Computed values

crystal  case  method  remark  lower limit of log10 of the uptake rate on Cu(111) over that on SiOCH (150 °C)  lower limit of log10 of the uptake rate on Cu(111) over that on SiOCH (250 °C)  lower limit of log10 of the uptake rate on Cu(111) over that on SiOCH (350 °C)  upper limit of log10 of the uptake rate on Cu(111) over that on SiOCH (150 °C)  upper limit of log10 of the uptake rate on Cu(111) over that on SiOCH (250 °C)  upper limit of log10 of the uptake rate on Cu(111) over that on SiOCH (350 °C)
clean Cu(111) vs. methylated amorphous SiO₂ as a proxy for SiOCH, with Si-CH₃ and OH densities of 2.8 and 1.4 nm⁻²  initial uptake of bis(acetylacetonato)dicarbonylruthenium with no inhibitor, partial pressure of the precursor: 10 Pa  transition-state theory on rev-vdW-DF2//r2SCAN+rVV10 (no better than guessing on published processes)  this method missed its lab check on sticking probabilities; first steps on ideal surfaces, not a film's selectivity; one patch of a glass that a learned potential made; the limits are for a further step that takes 1 s or no time; the slab may have a lower form; this approach missed its lab check on selectivity; uptake on Cu(111) may be too high  9.2  5.4  2.7  12.4  11.4  10.6